Simulation summary

We ran the study of doping limits (r2SCAN+rVV10, against HSE06's band edges) on LaSiTe3 (P2_1/c) and found that its p-type Fermi-level pinning energy above the valence-band maximum is -0.13 eV and its n-type doping limit below the CBM is 0.68 eV.